Computed values

compound & symmetry & case & theory & result \\
\hline
Hf5W4 & I4/mmm & - & r²SCAN & density of states within about 0.2 eV of the Fermi level 1.113 states/eV per atom \\
platinum monoboride (PtB) & Cmcm & using the NiB cell parameters & optB88-vdW & density of states within about 0.2 eV of the Fermi level 0.172 states/eV per atom; mean Fermi velocity 9.012 10⁵ m/s \\